DFT results

Q: What does r2SCAN give for ZrCuSiAs-type MnLaAsO?
A: The volume is 19.2 Å³/atom.

Q: What does PBEsol+DMFT at 600 K with U = 7.8 eV give for spinel cobalt(II) chromite (u: 7.8, double counting: following, kelvin: 600)?
A: The magnetic ions' share of the states at the poorer edge of the gap by DMFT, taken as 0 if there is no gap or a wide band sets it is 55 %.

Q: What does r²SCAN+rVV10 give for hexagonal Ni₃RbO₆ (P6₃/mcm, No. 193)?
A: The volume is 13.4 Å³/atom.

Q: What does r2SCAN give for ZrFe3CoP2 (R3m)?
A: The formation energy is -0.60 eV/atom.